## Ti3S5Se (space group P3m1), Cl_{S} (site 2 of 5), 1 in 20
DFT-LDA results
electronic density of states near the Fermi level (within about 0.4 eV): 0.301 states/eV per atom

## CoNiSi4 (space group C2/m)
GGA-PBEsol results
electronic density of states near the Fermi level (within about 0.4 eV): 0.182 states/eV per atom

## zirconium trichloride (space group P63/mcm), V_{Cl}⁰, 24-atom cell
r2SCAN+D3(BJ) results
remark: doubtful: the cells may differ in a second way, such as a distortion that only some of them made, so their differences needn't come from the stated change
electronic density of states near the Fermi level (within about 0.4 eV): 0.394 states/eV per atom

## Ta2MoCN2 (space group Amm2)
revTPSS results
electronic density of states near the Fermi level (within about 0.4 eV): 0.188 states/eV per atom

## Ta2W3C2N3 (space group P3m1), H_{N} (site 1 of 3), 16.7% H
GGA-PBEsol results
electronic density of states near the Fermi level (within about 0.4 eV): 0.208 states/eV per atom

## InAlPSb (space group R3m), Se_{P}, 1 in 7
PBE+D3 results
electronic density of states near the Fermi level (within about 0.4 eV): 0.152 states/eV per atom

## W3MoSi8 (space group C2/m), neutral W vacancy (site 1 of 2), 36-atom cell
r2SCAN+SOC results
electronic density of states near the Fermi level (within about 0.4 eV): 0.092 states/eV per atom

## Na2AuSn (space group F-43m), neutral Au-on-Na antisite (next to 4 Na and 4 Sn), 32-atom cell
GGA-PBEsol results
electronic density of states near the Fermi level (within about 0.4 eV): 0.313 states/eV per atom

## ZrTa2C3 (space group P-3m1)
optB86b-vdW results
electronic density of states near the Fermi level (within about 0.4 eV): 0.303 states/eV per atom

## Zr3TiC4 (space group Pm-3m), Cl substituting for C (next to 6 Zr), 1 in 16
AM05 results
electronic density of states near the Fermi level (within about 0.4 eV): 0.234 states/eV per atom

## ThFe2 (space group Fd-3m), Hf_{Th}, 12.5% Hf
GGA-PBEsol results
electronic density of states near the Fermi level (within about 0.4 eV): 1.266 states/eV per atom
electron spin polarization in an energy window around E_F: -45.20 %
net μ_spin per cell: 23.24 μ_B
maximum local spin moment: 1.693 μ_B

## IrPt3Si4 (space group Pm), In substituting for Si (site 4 of 4), 1 in 16
GGA-PBE results
electronic density of states near the Fermi level (within about 0.4 eV): 0.234 states/eV per atom

## Co2NiSi6 (space group P-3m1), Mn_{Co}, 12.5% Mn
GGA-PBEsol results
electronic density of states near the Fermi level (within about 0.4 eV): 0.316 states/eV per atom
electron spin polarization in an energy window around E_F: -1.05 %

## Zr10AlGaSn6 (space group P-31m), Hf_{Zr} (site 2 of 3), 10% Hf
GGA-PBEsol results
electronic density of states near the Fermi level (within about 0.4 eV): 0.599 states/eV per atom

## TiHfCN (space group R3m), V_{N}⁰, 28-atom cell
GGA-PBEsol results
electronic density of states near the Fermi level (within about 0.4 eV): 0.271 states/eV per atom

## CoAu (space group P4/mmm)
GGA-PBE results
electronic density of states near the Fermi level (within about 0.4 eV): 1.320 states/eV per atom
electron spin polarization in an energy window around E_F: -76.71 %
maximum local spin moment: 1.819 μ_B
ħω_p (directional average): 6.394 eV
ħω_p,ab: 6.388 eV
Drude plasma frequency for light polarized along c: 6.405 eV

## Hf2TaNbN4 (space group P3m1)
BLYP results
electronic density of states near the Fermi level (within about 0.4 eV): 0.269 states/eV per atom

## B2 nickel monoaluminide
r²SCAN results
electronic density of states near the Fermi level (within about 0.4 eV): 0.433 states/eV per atom

## dihafnium sulfide (space group P63/mmc), Br_{S}, 1 in 8
LDA (VWN) results
electronic density of states near the Fermi level (within about 0.4 eV): 0.516 states/eV per atom

## TaWS4 (space group P-6m2), In_{Ta}, 1 in 4
PBE+D3(BJ) results
electronic density of states near the Fermi level (within about 0.4 eV): 0.236 states/eV per atom

## Nb3Ir (space group Pm-3n), V_{Ir}⁰, 32-atom cell
TPSS results
electronic density of states near the Fermi level (within about 0.4 eV): 0.854 states/eV per atom

## SnGe5Si2 (space group P3m1), Sn_{Ge}⁰ (next to 4 Si), 32-atom cell
r²SCAN results
electronic density of states near the Fermi level (within about 0.4 eV): 0.062 states/eV per atom

## Zn2CoGaN (space group P4/mmm)
LDA (VWN) results
electronic density of states near the Fermi level (within about 0.4 eV): 0.605 states/eV per atom
electron spin polarization in an energy window around E_F: -3.03 %
maximum local spin moment: 0.258 μ_B

## ZrMoSe4 (space group P-6m2)
WC results
electronic density of states near the Fermi level (within about 0.4 eV): 0.250 states/eV per atom

## GeSi7 (space group R3), under -1.5% of biaxial strain in the (0001) plane ({111} on the underlying cubic axes)
rSCAN results
electronic density of states near the Fermi level (within about 0.4 eV): 0.098 states/eV per atom

## Pt2SSe3 (space group P3m1)
PBE+D3(BJ) results
electronic density of states near the Fermi level (within about 0.4 eV): 0.230 states/eV per atom

## CuZnO2 (space group P3m1)
GGA-PBEsol results
electronic density of states near the Fermi level (within about 0.4 eV): 0.701 states/eV per atom

## alpha-zirconium, (11-20)-oriented surface, 4.8 Å film
BLYP results
electronic density of states near the Fermi level (within about 0.4 eV): 1.700 states/eV per atom

## TaMoS4 (space group P-6m2)
PBE+D3(BJ) results
electronic density of states near the Fermi level (within about 0.4 eV): 0.327 states/eV per atom
Hill shear modulus: 36.91 GPa
VRH-averaged elastic modulus E: 92.18 GPa
single-crystal elastic constant C11: 212.7 GPa
single-crystal elastic constant C12: 61.61 GPa
single-crystal elastic constant C13: 8.89 GPa

## zirconium triselenide (space group P21/m)
PBE+D3(BJ) results
electronic density of states near the Fermi level (within about 0.4 eV): 0.145 states/eV per atom

## RuPt (space group C2/m)
DFT-LDA results
electronic density of states near the Fermi level (within about 0.4 eV): 1.299 states/eV per atom

## NbW7C8 (space group Fm-3m)
GGA-PBEsol results
electronic density of states near the Fermi level (within about 0.4 eV): 0.473 states/eV per atom